When ZnSnAsP (Cc) is calculated with r2SCAN, the root-mean-square displacement of Zn along one axis at 298 K is 0.105 Å, the root-mean-square displacement of Sn along one axis at 298 K is 0.090 Å, the root-mean-square displacement of As along one axis at 298 K is 0.090 Å and the root-mean-square displacement of P along one axis at 298 K is 0.090 Å.